Computed values

- SiH(CH3)3 + NH2 → SiH(CH2)(CH3)2 + NH3 (abstraction, gas phase): ωB97X-D3(BJ) r(N–H) for the bond formed in the second product 1.01 Å, Mayer bond order (MBO) of the newly formed N–H bond in the second product 1.00, partial atomic charge of nitrogen in the second product (Hirshfeld method) -0.33 e